DFT results

Within DFT-r2SCAN, the (010) surface of CoCuSi2 in Pmc21 (5.6 Å film) (remark: doubtful: it includes the strain energy of another functional's geometry) is found to have a γ$_{surf}$ of 1.8 J/m2.
Within DFT-PBEsol, the (101) surface of Mo2Co in I4/mcm (3.7 Å film) is found to have a mean nearest-neighbour (NN) spacing of 2.360 Å, a vertical distance between the film's topmost and bottommost nuclei of 2.021 Å and a shortest interatomic distance of 2.303 Å.
A (110)-oriented slab of CsI (~11 Å thick, outermost Cs replaced by Tl) was studied in HSEsol, where its conduction band minimum below the vacuum level equals 2.9 eV.
Within PBE+D4, the (110) zinc-blende CdSe surface (10.8 Å slab) is found to have an ionization energy of 5.7 eV. Measurements on CdSe (phase not stated) find an ionisation energy of 6.62 eV (single crystal, (110) face, 1x1 surface).
A neutral C vacancy (VC) (next to 5 Ta and 1 Ti) in tetragonal Ta$_2$TiC$_3$ in I4/mmm, no. 139 (30-atom supercell, referenced to the pure elements) was studied in DFT-PBEsol, where its energy of formation equals 0.5 eV.
P-site Si (SiP) in monoclinic ordered MoP$_{0.5}$As$_{1.5}$ in Cm, no. 8 (1 out of 6) was studied in DFT-PBEsol, where its cell parameter a equals 8.921 Å, its cell parameter along the b axis equals 3.240 Å, its c equals 7.626 Å, its average of the 6 shortest interatomic distances from the doping site equals 2.545 Å and its change in average atomic volume equals 0.127 %.
Within DFT-PBEsol, a neutral Nb antisite on the Sr site (NbSr) (site 1 of 2) in trigonal Sr$_3$Nb$_2$TiO$_9$ in P$\bar{3}$m1, no. 164 (periodic cell with 30 atoms) is found to have a DOS within ~0.4 eV of E$_F$ of 0.309 states/eV per atom.
An atomically thin sheet of trigonal TaPbPCl in P3m1, no. 156 (1-layer) was studied in PBE+D3(BJ), where its calculated band gap equals 0.0 eV.